Simulation summary

Formula	Space group	Method	Result
LaScB2O6	P-1	r2SCAN	clamped-ion dielectric permittivity ε(∞) 3.50; min. optical phonon freq. (Γ point) 82 cm-1; highest phonon frequency at Γ with the non-analytical term correction 1398 cm-1
ZrPbO4	P2/c	r²SCANh	volume 13.0 Å^3/atom